{"formula": "uncharged aqueous species [Ge(C6H5O3)(OH)3(H2O)]", "case": "octahedral, singlet, ligand bound by 1 carbonyl O and 1 phenolic O; ligand, in any protonation state: maltolate", "xc": "B3LYP-D4/C-PCM with 12 explicit outer waters", "mean Ge–O(phenolic) bond length [angstrom]": 1.915, "average of the Ge–O(C=O) bond lengths [angstrom]": 2.019, "mean germanium–oxygen distance for coordinated OH⁻ [angstrom]": 1.853, "mean Ge–O(H2O) bond length [angstrom]": 2.046, "number of hydrogen bonds donated to outer-sphere water molecules": 4, "number of H-bonds accepted by the solute from the outer waters": 6}